According to r2SCAN+D3(BJ), Ag substituting for Cu in CuAu-ordered CuInS2 (space group P-4m2) (12.5% Ag) has a computed largest eigenvalue gap in the neighborhood of the Fermi level of 0.361 eV and a computed electronic gap between occupied and empty levels of 0.361 eV. Measurements on undoped CuInS2 (chalcopyrite, I-42d) find a band gap of 1.55 eV (direct).